DFT results

| formula | symmetry | method | theoretical min. direct gap [eV] |
|---|---|---|---|
| GaAlSb2 | R3m | HSE06 | 1.177 |